With PBEsol, we obtain for indium incorporated on the tin sublattice (InSn) in Sn2Si3C2Ge3 (space group C2) (1/6 substitution) a DOS near EF (about ±0.4 eV) of 0.215 states/eV per atom.